Calculated properties

AsPdRu (F-43m, #216) was studied in PBEsol, where its V/N equals 15.5 Å³ per atom.